Cl-doped amorphous In-Zn-O (one Cl_O, In:Zn = 1:2), at the oxygen site bound to zinc at 1.96 and 2.03 Å and to indium at 2.06 and 2.46 Å prior to defect formation / HSE06 (relaxed in HSE06) (remark: a learned potential made the glass; not checked against measurements; one site in one model; one of its charges may have a lower form; the ion has left its site, so it's more like an interstitial near a neutral vacancy; includes a lasting rearrangement of the glass) / (+/-) transition level below the conduction band -0.53 eV
1T-HfSe2 monolayer, free-standing, with adjacent upper-face and lower-face Se vacancies at minimum separation and one Nb atom, adatom at its adsorption site, supercell with 46 sheet atoms / r2SCAN+rVV10 (remark: the spin state depends on the k-mesh) / top filled electronic level, measured from the vacuum level on the side where the atom sits -4.72 eV / LUMO level, with the atom-side vacuum level as zero -4.57 eV
cleavage of the Si–N bond of the silicon nitride cluster model Si(NH2)2F-NHSiH3 by H3PO4 in aqueous solution, microsolvated by 6 extra waters, 1 mol/L etchant, associative route / LC-ωPBE-D3(BJ)/SMD//B3LYP-D4 (remark: this method missed its lab check) / free energy of the pre-reaction complex with respect to the isolated reactants at 25 °C 10.2 kJ mol⁻¹ / ΔG‡(TS1) vs. separated reactants (Si–O formation, 25 °C) 10.8 kJ mol⁻¹ / ΔG for forming the first intermediate, an adduct, from the separate reactants at 25 °C -36.0 kJ mol⁻¹ / ΔG of TS2 vs. separated reactants (H transfer, 25 °C) -29.4 kJ mol⁻¹ / relative Gibbs energy of the adduct INT2 (25 °C, separated reactants as zero) -62.4 kJ mol⁻¹ / relative Gibbs energy of the third transition state (Si-O bond formation, 25 °C, separated reactants = 0) -32.7 kJ mol⁻¹
rutile (TiO2), F_{O}–Al_{Ti} complex, charge +1, spin 1/2, about C1 symmetry, nucleus: F with 1 Al at 1.92 Å and 2 Ti at 2.16 to 2.21 Å, part of the defect, 2.78 Å from the atom with the most spin / HSE / atomic spin population (Voronoi partitioning) -0.001 electrons / p-orbital spin population in the atom's PAW sphere -0.001 electrons
monoclinic InGaZnO4 (P2/m, no. 10), V_{Zn}–Al_{Ga} complex, ordered cations, spin moment of 1 μB in the +1 charge state and 0 μB in the 0 charge state / r²SCAN (remark: one charge is never the lowest (negative U); the spin is unsure; such energies were too low in their lab check) / vertical emission energy for radiative capture of an electron by the defect in charge state +1 0.18 eV / vertical optical ionization energy, hole to the valence band, initial charge state +1 1.61 eV
restructured a-Al2O3 with OH groups after adsorption of 0.9 HCl molecules per nm², 1.11 nm^2 surface supercell / HSE06//r2SCAN+rVV10 (remark: a rebuilt layer, which a real surface needn't reach; one patch of a glass that a learned potential made) / vacuum level shift relative to the unmodified surface, referenced to the electrostatic potential deep in the slab 0.18 eV
a-InGaZnO (In:Ga:Zn = 3:2:1), O atom (bonded to 2 Ga and 2 Zn at 1.88 to 2.11 Å), undefected host, quenched structure no. 4 / r²SCAN (remark: such values missed their lab check; a learned potential made the glass) / ¹⁷O quadrupole coupling C_Q (eQV_zz/h) -2.67 MHz / electric field gradient asymmetry parameter 0.84
bare Ta(110), surface Ta atom (bonded to 10 Ta, and to O of the adsorbate; 0.1 Å above the adsorbate-free surface's top heavy atom; one of 3 alike) beside adsorbed atomic O, coverage 0.81 per nm² / r2SCAN ΔSCF on r2SCAN+rVV10 geometries / Ta 4f7/2 BE (vs. EF, one-point calibration to experiment) 22.38 eV / Ta 4f7/2 core-level shift with respect to the substrate line 0.81 eV / initial-state part of BE(Ta 4f7/2) − BE(substrate Ta 4f7/2) 0.91 eV / core-hole screening contribution to the Ta 4f7/2 BE shift relative to the substrate signal -0.10 eV
a-InGaZnO (In:Ga:Zn = 2:3:1), 36 Ga atoms, undefected host, quenched structure no. 8 / HSE06 on r2SCAN geometries (remark: such values missed their lab check; a learned potential made the glass) / mean absolute ⁷¹Ga quadrupolar coupling constant C_Q over all sites 17.4 MHz / mean abs(C_Q) of ⁷¹Ga (20 sites, Ga–O CN = 4) 17.5 MHz / mean abs(C_Q) of ⁷¹Ga (16 sites, Ga–O CN = 5) 17.4 MHz
the aqueous equilibrium [Zr(OH)2(H2O)6]²⁺ + C10H16N2O8 ⇌ [Zr(C10H14N2O8)(H2O)2]²⁺ + 6 H2O, ligand, in any protonation state: ethylenediaminetetraacetate / PBE0-D3(BJ)/SMD//B3LYP-D4 with no outer waters (remark: not checked against measurements, and ωB97M-V/SMD's mean absolute error on binding constants is 9.3 log units) / log_10 K (25 °C) 22.7
rearranged form of bare monoclinic ZrO2(001), after replacing 0.9 O per nm² by 2 Cl each, reaction O(surface) + Cl2(g) → 2 Cl(surface) + 1/2 O2(g), 1.07 nm² cell / r2SCAN+rVV10 (remark: not checked against measurements) / avg. reaction energy, zero to current coverage -2.45 eV
gas-phase dissociative ionization of WCl5(py) forming the WCl4(py)⁺ fragment ion and neutral atomic Cl plus 2 e⁻, py: pyridine / B2GP-PLYP-D3(BJ)//ωB97X-D3(BJ) (remark: not checked against measurements) / Eth (thermochemical, 0 K) 10.03 eV